ωB97X-D3(BJ) gives the gas-phase ligand exchange TiH2F2 + SiH4 → TiH3F + SiH3F a singlet TS entropy relative to isolated reactants (T = 298 K, p = 1 bar) of -132.5 J/(mol K) and a ΔE_ZPE (singlet TS minus separated reactants) of 6.7 kJ mol⁻¹. DFT-r2SCAN gives cubic BN (F-43m) with Ge on 1.56% of the B sites (1.3×10²¹ cm⁻³) (periodic array of neutral dopants, at the undoped r2SCAN lattice, no spin-orbit coupling) (remark: the same calculation in HSE06 missed its lab check) a theoretical shift in band-gap energy when the undoped host is given as many electrons, balanced by a uniform positive background charge of -0.011 eV, an electron optical effective mass (undoped host, same electron concentration, jellium background) of 0.417 mₑ and an unscreened plasma frequency of the undoped host with the same number of electrons in a jellium background of 2.10 eV. rev-vdW-DF2 gives a single Co adatom on monolayer h-BN under 3% of biaxial tension (remark: the same calculation in r2SCAN+rVV10 missed its lab check on barriers; a closer site of lower spin may have been missed) a lowest-barrier direction's hop activation energy of 0.133 eV. RPBE//r²SCAN+rVV10 predicts that the reaction WCl5 → WCl4* + Cl* (dissociative adsorption) on clean gold (111) surface (1.16 nm² surface cell) (remark: not checked against measurements) has a reactant adsorption energy (negative if bound) of 1.04 eV, a reaction energy with the separated reactants as the zero of energy, to the product of 1.36 eV and a reaction energy at the most stable site found, from separated reactants to product of 1.39 eV. ωB97M-V/SMD//B3LYP-D4 gives the aqueous cleavage of the Ga-O bond of Ga(OH)2(H2O)-OGa(OH)2(H2O) (a cluster model of Ga2O3) by HF2⁻ (3 further explicit waters, etchant at 1 mol/L, a path on which the metal first binds the new group) (remark: this method missed its lab check; the change with temperature is unreliable; the metal has fewer neighbors than in many solids, so may react far more easily than its film; the metal may hold too few waters; ωB97M-V's barriers on metals are below measured ones; forms with a further bridge, which can be much lower, were left out) a free energy of activation ΔG_act (80 °C, max. rise from reactants or any prior minimum) of 19.7 kJ mol⁻¹ and a log10 of the per-bond transition state theory rate in s⁻¹ at 80 °C in 1 M etchant of 10.0. harmonic transition-state theory on optB88-vdW//rev-vdW-DF2 gives the loss of H from Rh(acac)(CO)₂* to give Rh(CH₃C(O)CHC(CH₂)O)(CO)₂* and H* on Rh(111) precovered by Zn at 15.9 per nm² (1.57 nm² cell, acac: acetylacetonate) (remark: the same calculation in rev-vdW-DF2 missed its lab check on clean surfaces' barriers; may be too fast, as any rise to the separated fragments isn't counted) a log10 of the forward rate coefficient in s⁻¹ at 200 °C of -1.3, a log10 of the forward rate coefficient in s⁻¹ at 300 °C of 1.0, a log10 of the forward rate coefficient in s⁻¹ at 400 °C of 2.6 and a log10 γ at 300 °C, γ = reaction probability per gas-surface collision of -7.5. r²SCAN+rVV10 gives an O atom (in C4H10AlO; bonded to C and Al) of reacted AlMe2(OiPr) (split into C4H10AlClO (with Cl from the slab, with no bond to the surface) and CH3 (on Ge)) on Si0.5Ge0.5(100)-(2×1), with one Cl on each dimer atom (coverage 0.82 per nm²) (remark: one random arrangement of the alloy; other products may be lower) an oxygen–carbon bond length of 1.42 Å, an oxygen–aluminum bond length of 1.68 Å and a z coordinate relative to the highest non-hydrogen atom of the slab without adsorbate of 2.8 Å. ωB97X-D3(BJ) predicts that the gas-phase formation of CuH and GeH₃Cl from CuCl and GeH₄ via ligand exchange has a r(Cu–H) for the bond formed in the first product of 1.49 Å, a Mayer bond order of the first product's new copper–hydrogen bond of 1.02, a net atomic charge of Cu in the first product by Hirshfeld partitioning of 0.20 e, a length of the new germanium–chlorine bond in the second reaction product of 2.15 Å, a Mayer bond order (MBO) of the newly formed Ge–Cl bond in the second product of 1.01 and a Ge Hirshfeld charge (product 2) of 0.33 e. binary-encounter-Bethe (BEB) theory on G0W0 levels//ωB97X-D3(BJ) gives gaseous RhH(PF3)3 (name: hydridotris(trifluorophosphine)rhodium) (remark: not checked against measurements) a Maxwellian EII rate coefficient at kT_e = 2 eV of 4.7e-16 m³/s, a Maxwellian EII rate coefficient at kT_e = 3 eV of 3.5e-15 m³/s, a Maxwellian EII rate coefficient at kT_e = 5 eV of 2.3e-14 m³/s and a Maxwellian EII rate coefficient at kT_e = 10 eV of 1.3e-13 m³/s. r²SCAN+rVV10 predicts that Mo(CO)₆ adsorption on fluorinated bixbyite Y₂O₃(111), bridging F coverage 3.1 nm⁻² (associative (non-dissociative) adsorption at 0.52 nm⁻²) (remark: a bond of the surface opens) has a slab deformation energy of 5.51 eV, a ΔE_def of the adsorbate of 3.19 eV, an E_int between the deformed adsorbate and surface of -9.96 eV and a non-local van der Waals contribution to the adsorption energy of -0.58 eV. r²SCAN on HSE06 geometries gives an arsenic dopant on a gallium site (As(Ga)) in monoclinic Ga₂O₃ (charge +1, spin 1/2, on the Ga site with 4 O at a mean 1.84 Å, about Cs symmetry, nucleus: O with 1 As at 1.92 Å and 3 Ga at 2.04 to 2.08 Å, 1.92 Å from the atom with the most spin) (remark: this charge is never the stable one; in a test radical the isotropic part was over 25% off the all-electron value) a ¹⁷O A_iso of -177 MHz and an A_dip(¹⁷O) (A∥ = A_iso + 2A_dip) of -39.4 MHz. RPBE at r²SCAN's lattice gives a carbon dopant on an arsenic site (C(As)) in zinc blende AlAs (charge -1, Td symmetry, local vibrational mode: the 3rd highest of 4, mostly of atoms other than the defect's C, degenerate, in a phonon gap) (remark: its lab check passed, but had no case like this) an ω_harm (64-site cell, 1 k-point) of 291 cm⁻¹. rev-vdW-DF2//r²SCAN+rVV10 gives the reaction Hf* + F* + Hacac(g) → Hf(acac)* + HF(g) at a top Hf atom (originally bonded to 6 F) on non-crystalline HfOF₂ (1.39 nm² surface cell) (remark: not checked against measurements; one site of one small amorphous model) a reaction energy of ligand uptake of -0.48 eV. DFT-r2SCAN predicts that an O atom (bonded to 2 In and 2 Ga at 1.90 to 2.44 Å) in amorphous multicomponent oxide with In, Ga and Zn cations in a mole ratio of 1:4:1 (melt-quench model no. 7, without defects) (remark: such values missed their lab check; a learned potential made the glass) has a C_Q (e²qQ/h) of ¹⁷O of 3.64 MHz and a η_Q of 0.56. PW6B95-D3(BJ)//ωB97X-D3(BJ) predicts that the gas-phase formation of Mo(CH₃)₂F₄ and Al(CH₃)₂F from Mo(CH₃)F₅ and Al(CH₃)₃ via ligand exchange (remark: not checked against measurements) has a ΔH_r(T = 298 K) of -111.5 kJ mol⁻¹. DFT-r2SCAN gives H interstitial (H_i) near the interface, o-Hf₀.₅Zr₀.₅O₂(100) on a-Al₂O₃ (on the a-Al₂O₃ side, 3.6 Å from interface 1, bonds: 1 O at charge +1, 2 Al at charge -1) (remark: one site in one model; a metastable level in HSE06; the same calculation in HSE06 missed its lab check) a thermodynamic transition level (0/-1) with respect to the valence band maximum of orthorhombic Hf₀.₅Zr₀.₅O₂ of 1.74 eV.